Computed values

When Sc2SeS2 (No. 71) is calculated with r²SCAN, the lattice thermal conductivity along a at 300 K by the Boltzmann equation in r2SCAN is 12.58 W/(m K), the lattice thermal conductivity along b at 300 K by the Boltzmann equation in r2SCAN is 9.76 W/(m K), the lattice thermal conductivity along c at 300 K by the Boltzmann equation in r2SCAN is 7.47 W/(m K), the free path beyond which half of the heat is carried at 300 K by the Boltzmann equation in r2SCAN is 36.5 nm, the mean lattice thermal conductivity with one isotope of each element at 300 K by the Boltzmann equation in r2SCAN is 10.09 W/(m K) and the share of the heat-carrying phonons' scattering that is by four-phonon collisions at 300 K by the Boltzmann equation in r2SCAN is 13.7 %.

We ran r²SCAN on Ta9Ir8AuGa2Ge7 (P3m1) and found that its lattice thermal conductivity along a at 300 K by the Boltzmann equation in r2SCAN is 23.69 W/(m K), its lattice thermal conductivity along b at 300 K by the Boltzmann equation in r2SCAN is 23.69 W/(m K), its lattice thermal conductivity along c at 300 K by the Boltzmann equation in r2SCAN is 16.62 W/(m K), its free path beyond which half of the heat is carried at 300 K by the Boltzmann equation in r2SCAN is 88.7 nm, its mean lattice thermal conductivity with one isotope of each element at 300 K by the Boltzmann equation in r2SCAN is 21.67 W/(m K) and its share of the heat-carrying phonons' scattering that is by four-phonon collisions at 300 K by the Boltzmann equation in r2SCAN is 3.0 %.

We ran r²SCAN on NbOF3 (No. 19) and found that its lattice thermal conductivity along a at 300 K by the Boltzmann equation in r2SCAN is 1.74 W/(m K), its lattice thermal conductivity along b at 300 K by the Boltzmann equation in r2SCAN is 2.75 W/(m K), its lattice thermal conductivity along c at 300 K by the Boltzmann equation in r2SCAN is 1.75 W/(m K), its free path beyond which half of the heat is carried at 300 K by the Boltzmann equation in r2SCAN is 8.7 nm, its mean lattice thermal conductivity with one isotope of each element at 300 K by the Boltzmann equation in r2SCAN is 2.09 W/(m K) and its share of the heat-carrying phonons' scattering that is by four-phonon collisions at 300 K by the Boltzmann equation in r2SCAN is 16.0 %.

We ran r²SCAN on TmHO (R-3m) and found that its lattice thermal conductivity along a at 300 K by the Boltzmann equation in r2SCAN is 20.90 W/(m K), its lattice thermal conductivity along b at 300 K by the Boltzmann equation in r2SCAN is 20.90 W/(m K), its lattice thermal conductivity along c at 300 K by the Boltzmann equation in r2SCAN is 13.56 W/(m K), its free path beyond which half of the heat is carried at 300 K by the Boltzmann equation in r2SCAN is 107.8 nm, its mean lattice thermal conductivity with one isotope of each element at 300 K by the Boltzmann equation in r2SCAN is 18.46 W/(m K) and its share of the heat-carrying phonons' scattering that is by four-phonon collisions at 300 K by the Boltzmann equation in r2SCAN is 3.3 %.

When Zn2PtO4 (Cmmm) is calculated with r²SCAN, the lattice thermal conductivity along a at 300 K by the Boltzmann equation in r2SCAN is 3.52 W/(m K), the lattice thermal conductivity along b at 300 K by the Boltzmann equation in r2SCAN is 2.70 W/(m K), the lattice thermal conductivity along c at 300 K by the Boltzmann equation in r2SCAN is 8.09 W/(m K), the free path beyond which half of the heat is carried at 300 K by the Boltzmann equation in r2SCAN is 7.6 nm, the mean lattice thermal conductivity with one isotope of each element at 300 K by the Boltzmann equation in r2SCAN is 4.81 W/(m K) and the share of the heat-carrying phonons' scattering that is by four-phonon collisions at 300 K by the Boltzmann equation in r2SCAN is 14.6 %.

When SrMgO2 (No. 62) is calculated with r²SCAN, the lattice thermal conductivity along a at 300 K by the Boltzmann equation in r2SCAN is 6.82 W/(m K), the lattice thermal conductivity along b at 300 K by the Boltzmann equation in r2SCAN is 9.31 W/(m K), the lattice thermal conductivity along c at 300 K by the Boltzmann equation in r2SCAN is 4.66 W/(m K), the free path beyond which half of the heat is carried at 300 K by the Boltzmann equation in r2SCAN is 22.6 nm, the mean lattice thermal conductivity with one isotope of each element at 300 K by the Boltzmann equation in r2SCAN is 6.99 W/(m K) and the share of the heat-carrying phonons' scattering that is by four-phonon collisions at 300 K by the Boltzmann equation in r2SCAN is 4.7 %.

We ran r²SCAN on Ba2Y2O5 (C2/m) and found that its lattice thermal conductivity along a at 300 K by the Boltzmann equation in r2SCAN is 4.83 W/(m K), its lattice thermal conductivity along b at 300 K by the Boltzmann equation in r2SCAN is 5.05 W/(m K), its lattice thermal conductivity along c at 300 K by the Boltzmann equation in r2SCAN is 3.59 W/(m K), its free path beyond which half of the heat is carried at 300 K by the Boltzmann equation in r2SCAN is 40.2 nm, its mean lattice thermal conductivity with one isotope of each element at 300 K by the Boltzmann equation in r2SCAN is 4.67 W/(m K) and its share of the heat-carrying phonons' scattering that is by four-phonon collisions at 300 K by the Boltzmann equation in r2SCAN is 5.8 %.

When CuFeSe2 (No. 122) is calculated with r²SCAN (remark: without scattering by spins), the lattice thermal conductivity along a at 300 K by the Boltzmann equation in r2SCAN is 7.69 W/(m K), the lattice thermal conductivity along b at 300 K by the Boltzmann equation in r2SCAN is 7.69 W/(m K), the lattice thermal conductivity along c at 300 K by the Boltzmann equation in r2SCAN is 7.90 W/(m K), the mean lattice thermal conductivity with one isotope of each element at 300 K by the Boltzmann equation in r2SCAN is 7.83 W/(m K) and the lattice thermal conductivity in its best direction at 300 K by the Boltzmann equation in r2SCAN is 7.90 W/(m K).

When La3GaO6 (No. 36) is calculated with r²SCAN, the lattice thermal conductivity along a at 300 K by the Boltzmann equation in r2SCAN is 2.97 W/(m K), the lattice thermal conductivity along b at 300 K by the Boltzmann equation in r2SCAN is 2.54 W/(m K), the lattice thermal conductivity along c at 300 K by the Boltzmann equation in r2SCAN is 4.19 W/(m K), the free path beyond which half of the heat is carried at 300 K by the Boltzmann equation in r2SCAN is 45.7 nm, the mean lattice thermal conductivity with one isotope of each element at 300 K by the Boltzmann equation in r2SCAN is 3.23 W/(m K) and the share of the heat-carrying phonons' scattering that is by four-phonon collisions at 300 K by the Boltzmann equation in r2SCAN is 6.0 %.

When Rb2Na2Sn2Sb2BrCl (No. 164) is calculated with r2SCAN+rVV10, the lattice thermal conductivity along a at 300 K by the Boltzmann equation in r2SCAN is 1.35 W/(m K), the lattice thermal conductivity along b at 300 K by the Boltzmann equation in r2SCAN is 1.35 W/(m K), the lattice thermal conductivity along c at 300 K by the Boltzmann equation in r2SCAN is 0.84 W/(m K), the free path beyond which half of the heat is carried at 300 K by the Boltzmann equation in r2SCAN is 11.8 nm, the mean lattice thermal conductivity with one isotope of each element at 300 K by the Boltzmann equation in r2SCAN is 1.19 W/(m K) and the share of the heat-carrying phonons' scattering that is by four-phonon collisions at 300 K by the Boltzmann equation in r2SCAN is 13.2 %.

When Mg30CdZnO32 (No. 123) is calculated with r²SCAN, the lattice thermal conductivity along a at 300 K by the Boltzmann equation in r2SCAN is 21.59 W/(m K), the lattice thermal conductivity along b at 300 K by the Boltzmann equation in r2SCAN is 21.59 W/(m K), the lattice thermal conductivity along c at 300 K by the Boltzmann equation in r2SCAN is 20.50 W/(m K), the free path beyond which half of the heat is carried at 300 K by the Boltzmann equation in r2SCAN is 310.5 nm, the mean lattice thermal conductivity with one isotope of each element at 300 K by the Boltzmann equation in r2SCAN is 22.03 W/(m K) and the share of the heat-carrying phonons' scattering that is by four-phonon collisions at 300 K by the Boltzmann equation in r2SCAN is 3.8 %.

When RaSiO3 (C2/c) is calculated with r²SCAN, the lattice thermal conductivity along a at 300 K by the Boltzmann equation in r2SCAN is 2.16 W/(m K), the lattice thermal conductivity along b at 300 K by the Boltzmann equation in r2SCAN is 2.20 W/(m K), the lattice thermal conductivity along c at 300 K by the Boltzmann equation in r2SCAN is 2.60 W/(m K), the free path beyond which half of the heat is carried at 300 K by the Boltzmann equation in r2SCAN is 57.4 nm, the mean lattice thermal conductivity with one isotope of each element at 300 K by the Boltzmann equation in r2SCAN is 2.40 W/(m K) and the share of the heat-carrying phonons' scattering that is by four-phonon collisions at 300 K by the Boltzmann equation in r2SCAN is 6.7 %.

We ran r²SCAN on Cs6TlGaSb4 (P-1) and found that its lattice thermal conductivity along a at 300 K by the Boltzmann equation in r2SCAN is 0.16 W/(m K), its lattice thermal conductivity along b at 300 K by the Boltzmann equation in r2SCAN is 0.21 W/(m K), its lattice thermal conductivity along c at 300 K by the Boltzmann equation in r2SCAN is 0.15 W/(m K), its free path beyond which half of the heat is carried at 300 K by the Boltzmann equation in r2SCAN is 9.1 nm, its mean lattice thermal conductivity with one isotope of each element at 300 K by the Boltzmann equation in r2SCAN is 0.18 W/(m K) and its share of the heat-carrying phonons' scattering that is by four-phonon collisions at 300 K by the Boltzmann equation in r2SCAN is 15.0 %.

We ran r²SCAN on SmYbHf2Si8C3N11 (No. 1) and found that its lattice thermal conductivity along a at 300 K by the Boltzmann equation in r2SCAN is 2.05 W/(m K), its lattice thermal conductivity along b at 300 K by the Boltzmann equation in r2SCAN is 2.04 W/(m K), its lattice thermal conductivity along c at 300 K by the Boltzmann equation in r2SCAN is 1.73 W/(m K), its free path beyond which half of the heat is carried at 300 K by the Boltzmann equation in r2SCAN is 2.4 nm, its mean lattice thermal conductivity with one isotope of each element at 300 K by the Boltzmann equation in r2SCAN is 1.97 W/(m K) and its share of the heat-carrying phonons' scattering that is by four-phonon collisions at 300 K by the Boltzmann equation in r2SCAN is 10.1 %.

When GeSi5 (No. 51) is calculated with r2SCAN+rVV10, the lattice thermal conductivity along a at 300 K by the Boltzmann equation in r2SCAN is 69.94 W/(m K), the lattice thermal conductivity along b at 300 K by the Boltzmann equation in r2SCAN is 64.13 W/(m K), the lattice thermal conductivity along c at 300 K by the Boltzmann equation in r2SCAN is 32.75 W/(m K), the free path beyond which half of the heat is carried at 300 K by the Boltzmann equation in r2SCAN is 352.6 nm, the mean lattice thermal conductivity with one isotope of each element at 300 K by the Boltzmann equation in r2SCAN is 60.86 W/(m K) and the share of the heat-carrying phonons' scattering that is by four-phonon collisions at 300 K by the Boltzmann equation in r2SCAN is 5.0 %.

When Mg2GeSiN4 (No. 31) is calculated with r²SCAN, the lattice thermal conductivity along a at 300 K by the Boltzmann equation in r2SCAN is 74.98 W/(m K), the lattice thermal conductivity along b at 300 K by the Boltzmann equation in r2SCAN is 44.98 W/(m K), the lattice thermal conductivity along c at 300 K by the Boltzmann equation in r2SCAN is 70.50 W/(m K), the free path beyond which half of the heat is carried at 300 K by the Boltzmann equation in r2SCAN is 250.5 nm, the mean lattice thermal conductivity with one isotope of each element at 300 K by the Boltzmann equation in r2SCAN is 68.80 W/(m K) and the share of the heat-carrying phonons' scattering that is by four-phonon collisions at 300 K by the Boltzmann equation in r2SCAN is 1.7 %.